{"compound": "monoclinic Sc₄SbTe₄", "space_group": "C2/m", "method": "r2SCAN+rVV10", "remark": "metallic, and in good metals electrons carry most of the heat", "Pugh ratio (K/G)": 1.47, "longitudinal acoustic velocity [km s⁻¹]": 4.24, "sound velocity v_T (shear mode) [km s⁻¹]": 2.54, "mean sound speed [km s⁻¹]": 2.81, "Debye characteristic temperature [K]": 277, "glass limit of κ_lat [W/m·K]": 0.57}